Bi₂Mg₂Ca [P3̄m1]; HSE06@PBE; calculated bandgap 1.16 eV
B₂AsN [P4̄m2]; DFT (PBEsol); second-order elastic constant C44 202.3 GPa; isotropic Poisson ratio (VRH) 0.166; Vickers hardness predicted by an empirical model 26.78 GPa; polycrystalline longitudinal elastic wave velocity vl 9.531 km/s; isotropic aggregate VS 6.033 km/s; Debye temperature from elastic wave velocities 935.6 K